VAu (P4/nmm) by PBEsol+DMFT => largest lasting moment of a d shell in the paramagnet 0.652 μB, largest instantaneous moment of a d shell 2.022 μB, mass enhancement of the quasiparticles 1.636
L12 Co3Pt by PBEsol+DMFT => largest lasting moment of a d shell in the paramagnet 1.091 μB, largest instantaneous moment of a d shell 1.732 μB, mass enhancement of the quasiparticles 2.788